First-principles data

| compound | space group | case | theory | result |
|---|---|---|---|---|
| AuPdSn2 | - | (11-20) film, about 8 Å thick | GGA-PBEsol | DOS within ~0.2 eV of EF 0.645 states/eV per atom |
| WMoSe3Te | P3m1 | neutral Mo vacancy (next to 3 Se and 3 Te), 36-atom cell | vdW-DF | maximum site-projected spin moment 0.027 Bohr magnetons |
| wurtzite CuCl (11-20) surface | P6_3mc, hexagonal | 7.4 Å thick | GGA-PBEsol | ionisation energy 5.35 eV |
| tetragonal ZnZr2 | I4/mmm, tetragonal | neutral Zr-site vacancy (VZr), calculated in a cell of 27 atoms | LDA | DOS within ~0.4 eV of EF 0.951 states/eV per atom |
| In2Sb2S3Te3 | Cm | sheet, 1 layer | PBE+D3(BJ) | avg. NN distance rNN 2.720 Å; distance between the outermost atomic planes 6.771 Å; length of lattice vector a 4.019 Å; b lattice parameter 7.064 Å |
| rhombohedral Ti4CrFe2Ni | R3m, rhombohedral | - | GGA-PBE | heat of formation -0.29 eV per atom |
| tetragonal Si2GeN4 | I-42d, tetragonal | - | GGA-PBE | length of lattice vector a 6.584 Å; c-axis length 6.680 Å; D_calc 4.240 g/cc; avg. NN distance rNN 1.768 Å; mean Ge–neighbor distance (4 nearest neighbors) 1.866 Å |
| rhombohedral Al5P3As2 | R3m, rhombohedral | Ge incorporated on the As sublattice (GeAs) (site 1 of 2), substitution level 1/8 | GGA-PBEsol | substitutional energy 1.75 eV |